Calculated properties

compound; space group; case; method; remark; result
the reaction Si3H8* + F* → SiH3SiH2SiH2* + HF* on Si/Ti-terminated C54-TiSi2(131) (axes a < b < c); -; -; r²SCAN+rVV10//rev-vdW-DF2; "not checked against measurements; a bond is so stretched that an adsorbate may be little more than its pieces"; surface reaction energy ΔE, each adsorbate in its own cell 0.92 eV
bare Nb(110); -; ordered monolayer of the thiol C6H6S (R-SH → RS* + ½ H2, R = phenyl), 4.34 molecules per nm², 2 per cell; optB88-vdW on rev-vdW-DF2 geometries; not checked against measurements; ΔE_rxn per molecule (vs uncoated surface + gas, negative if favourable) -3.12 eV
aqueous Si-O bond cleavage of SiF3-OAl(OH)3⁻ (Al silicate cluster model) by HF; -; 3 additional explicit water molecules, 1 M etchant, associative mechanism; ωB97M-V/SMD//B3LYP-D4; "this method missed its lab check; includes the metal's uptake of water; the metal may hold too few waters; forms with a further bridge, which can be much lower, were left out"; "Gibbs free energy of the reactant complex relative to the separated reactants at 25 °C 4.4 kJ/mol; free energy of the Si–F bond-forming transition state TS1 relative to the isolated reactants at 25 °C 20.3 kJ/mol; Gibbs free energy at 25 °C of adduct intermediate Int1 referenced to the infinitely separated reactants -11.0 kJ/mol; Gibbs free energy of TS2 (2 H transfers) relative to the separated reactants at 25 °C 6.6 kJ/mol; Gibbs free energy change from the separated reactants to the second intermediate, an adduct, at 25 °C -2.7 kJ/mol; ΔG(TS3, Si–O formation) vs. separated reactants at 25 °C 8.4 kJ/mol"
substrate-free (11-20) slab of 9 cation planes cut from hexagonal La2O3 (space group P-3m1); -; Miller indices referred to a 3.9 × 3.9 × 6.1 Å cell, clean surface; HSE06 on r²SCAN+rVV10 geometries; "not checked against measurements; the k-mesh can miss a band edge"; "average ionization potential of the two surfaces 4.66 eV; average electron affinity (EA) of the top and bottom surfaces 0.86 eV; calculated band-gap energy (counting any surface states) 3.8 eV"
a shorted capacitor of polar (Pca21) HfO2 (111) between Co(0001) electrodes; -; 6 cation planes thick, hcp Co strained to fit the film, abrupt single-domain model, polarization counted from cubic fluorite, at the interface that the polarization points toward; r²SCAN+rVV10; "not checked against measurements; an electrode reconstructed"; "interlayer spacing between the last cation layer of the film and the first electrode layer 2.68 angstrom; buckling of the interfacial electrode plane 0.39 angstrom; electrode Bader charge (half nearest the interface) -0.53 e/nm²; mean magnetic moment in the electrode's first plane 1.78 μB; average atoms-in-molecules (AIM) charge q(O) of the film's outermost oxygen -1.30 e; signed distance from the film's outermost cation plane to its outermost oxygen atom (outward positive) 0.91 angstrom"
aqueous Si-N bond scission in Si(NHSiH3)2F-NHSiH3 (a cluster representing silicon nitride) by HF in the presence of H3O⁺; -; microsolvated by 3 additional H2O, c(preassociated etchant) = 1 mol/L, associative path; ωB97M-V/C-PCM//B3LYP-D4; this method missed its lab check; Gibbs free energy change from the separated reactants to the second intermediate, an adduct, at 25 °C -27.9 kJ/mol
bare β-Si3N4 (0001) surface; -; "surface Si atom (bonded to 3 N, and to C of the adsorbate; 0.2 Å below the adsorbate-free surface's top heavy atom) beside intact adsorbed HfCp(NMe2)3, adsorbed at an areal density of 0.67/nm²"; r²SCAN on r²SCAN+rVV10 geometries; "the surface is metastable, as it has a lower form; partly dissociated, with a bond stretched by over 18%; at best metastable, as a reacted form is lower"; "Bader charge on Si in the ground state 2.97 e; atoms-in-molecules (AIM) charge on Si with the core vacancy present and its charge counted 2.58 e"
first intermediate in the aqueous cleavage of the Si-H bond of Si(SiH3)2(OH)-H (a cluster model of silicon) by water (helped by H3PO4); -; "3 further explicit waters, etchant at 1 mol/L, associative path; at this point: adduct"; ωB97M-V/SMD//B3LYP-D4; -; "WBI of the Si–H bond to the leaving group 0.80; net atomic charge of the silicon centre from intrinsic atomic orbitals 0.74 e; intrinsic atomic orbital (IAO) charge of the departing hydrogen -0.24 e"
F-43m CdTe host with iodine incorporated at 3.12% of the tellurium lattice positions (4.5×10²⁰ cm⁻³); -; r2SCAN+rVV10-optimized lattice of the undoped material, ordered uncharged dopants; DFT (r2SCAN); the same calculation in HSE06 missed its lab check; SOC-induced change in the optical effective mass (undoped host, rigid-band approximation, same electron concentration) 0.0 %
GaAs; -; nearest-neighbor V_As–H_i pair, charge 0, Cs symmetry, local vibrational mode: the 3rd highest of 3, a bend or wag of H across its bond to Ga; PBEsol at r²SCAN's lattice; the cell may be too small; harmonic wavenumber for a supercell of 64 lattice sites with single-k-point sampling 469 cm⁻¹
aqueous [AsO2(C6H4O2)]³⁻; -; "trigonal pyramidal, singlet, ligand bound by 1 phenolic O; ligand, in any protonation state: catecholate"; ωB97M-V/SMD//B3LYP-D4 with no outer waters; -; "As partial atomic charge (IAO) 1.13 e; total IAO partial charge on catecholate -1.65 e; average net charge per oxo ligand from IAO population analysis -1.24 e"
bare rutile GeO2(110); -; ordered monolayer of the thiol C18H38S (R-SH → RS* + H*, R = octadecyl, H* on a surface anion); optB88-vdW on rev-vdW-DF2 geometries; "this kind of calculation missed its lab check; sensitive to the slab's thickness; at one density or more, not every molecule is bonded to the surface; at one density or more, protons moved, so the layer isn't quite the equation's product"; packing density with the lowest energy per molecule among 2.8, 3.74 and 4.2 2.80 molecules/nm²
reaction of GaH2F with H2 to form GaH3 and HF in the gas phase; -; -; PBE0-D3(BJ)//ωB97X-D3(BJ); the same calculation in ωB97M-V missed its lab check on activation energies; enthalpy of the singlet transition state relative to the separated reactants at 298 K 88.2 kJ/mol
AlN; -; Ti_i, +2 charge state with 2 unpaired e⁻; r²SCAN + T-matrix; "not checked against measurements; the defect's scattering is probably a little low; a charged defect's resonance can depend on the cell's size; leaves out scattering by the defect's spin or reorientation"; lowest phonon scattering resonance frequency (sharp or broad) from phase-shift analysis 4.6 THz
a-GaZnO (Ga:Zn = 2:1); -; "Ga atom (bonded to 4 O; 3.09 Å from the defect) at an O vacancy (charge +2; the missing O was bonded to 3 Ga; nearest metals Ga at 2.3 Å, Ga at 2.4 Å, Ga at 2.7 Å, Zn at 2.9 Å and Ga at 3.1 Å)"; DFT (r2SCAN); "such values missed their lab check; a learned potential made the glass; includes a lasting rearrangement of the glass"; "quadrupole interaction constant C_Q of the ⁷¹Ga nucleus 14.9 MHz; EFG asymmetry parameter η 0.28"
(111) face of bare nickel; -; ordered monolayer of the phosphonic acid C11H26NO3P (R-PO(OH)2 → RPO3H* + ½ H2, R = 11-aminoundecyl), coverage 4.81 molecules nm⁻², 1 per surface cell; BEEF-vdW on rev-vdW-DF2 geometries; not checked against measurements; "ΔE_rxn per molecule (vs uncoated surface + gas, negative if favourable) -1.90 eV; work function of the unfunctionalized surface 5.28 eV"
the aqueous cleavage of the Si-N bond of Si(SiH3)(NH2)2-NHSiH3 (a cluster model of silicon-rich nitride) by HF with H3O⁺; -; 3 further explicit waters, etchant at 1 mol/L, its parts already together, associative path; r²SCAN-D4/SMD//B3LYP-D4; "this method missed its lab check; the change with temperature is unreliable; probably overstates the barrier, as another protonated group would leave first; ωB97M-V's Si-N barriers are far below those from measured etch rates"; log₁₀(k_TST/s⁻¹) per bond (80 °C, [preassociated etchant] = 1 M) 7.4
unsupported 8-cation-layer (011) slab cleaved from ferroelectric o-ZrO2 (Pca21); -; polarization axis c, -1.5% applied biaxial strain, adsorbate-free; r²SCAN+rVV10; "not checked against measurements; it may have no barrier to the lower form; only metastable"; vacuum level offset ΔE_vac (positive polar face minus negative polar face) -1.77 eV
3C-SiC; F-43m; S migration by the interstitial mechanism, path: the lowest for long-range travel, charge 0; DFT (PBEsol); "depends on the cell's size; not checked against measurements"; "lowest principal value of the migration dipole tensor, P_saddle − ⟨P_ground⟩ with the ground state averaged over its orientations (positive when it dilates the lattice) -13.7 eV; intermediate principal component of the activation elastic dipole, saddle point minus orientation-averaged ground state (positive if it expands the crystal) 7.1 eV; largest eigenvalue of ΔP_ij = P_ij(saddle) − ⟨P_ij(ground state)⟩ averaged over orientations (positive for lattice expansion) 9.7 eV"
nitrided SiO2 on the (11-20) face of 4H-SiC; -; "Si atom (bonded to 1 H at 1.78 Å and 4 C at 1.90 to 1.95 Å; bonded to the added H; 6.8 Å into the 4H-SiC from the interface) at interstitial H (charge -1; 6.8 Å into the 4H-SiC from the interface) in a stack"; HSE06 ΔSCF; "atoms' shifts narrowly missed their lab check; one small model of the interface; the frozen core made Si's shifts 12% too large in test molecules"; Si 2p binding energy shift with respect to the average in the interior of defect-free 4H-SiC -0.55 eV
clean α-quartz SiO2(0001) terminated with Si–O–Si bridges; -; reaction Ta(NMe2)5 → Ta(NMe2)4* + NMe2* (dissociative adsorption), 1.44 nm² supercell; r²SCAN+rVV10; charges from the smooth valence density; "AIM charge of the reacting Si atom in the transition structure 3.17 e; AIM charge of the reacting O atom in the transition structure -1.50 e; AIM charge of the reacting Ta atom in the transition structure 2.59 e; AIM charge of the reacting N atom in the transition structure -1.54 e"
hafnon (HfSiO4); -; Ni_Hf, net magnetization 2 μB (q = 0), 3 μB (q = -1); HISS; such values missed their lab check; "lattice relaxation energy in charge state 0, starting from the relaxed structure of charge state -1 1.80 eV; lattice relaxation energy in charge state -1, starting from the relaxed structure of charge state 0 5.40 eV"
F2 on aminated monoclinic HfO2(001) bearing 3.8 nm⁻² bridging NH2 and 3.8 nm⁻² bridging OH; -; coverage 0.95 per nm², reacted: split into F (on N) and F (on Hf), 1 F-F bond opened; r²SCAN+rVV10; "not checked against measurements; the surface is metastable, as it has a lower form; other products may be lower"; energy of reactive adsorption from the gas phase, negative for exothermic adsorption -4.66 eV
thermal ALD of Ni2Al3 on Al-terminated Ni2Al3(10-11) from Ni(tmeda)Cl2, then Al(CH3)3; -; doses: 10 Pa for 2 s then 100 Pa for 10 s, with 5 s purges, tmeda: tetramethylethylenediamine; a mean-field microkinetic model on rev-vdW-DF2 (worse than guessing on published processes); "this model missed its lab check; the precursor already loosens a ligand as it lands; the model has no sink for the precursor's carbon, so any that stays limits growth; saturation is unsure, as dense layers rebuild the surface; no growth of Ni2Al3, with solid C favoured; that may be false, as this functional puts deposition too far uphill; not yet steady"; "net Al growth per cycle at 200 °C 0.042 atoms/nm²; net Ni growth per cycle at 200 °C 0.029 atoms/nm²"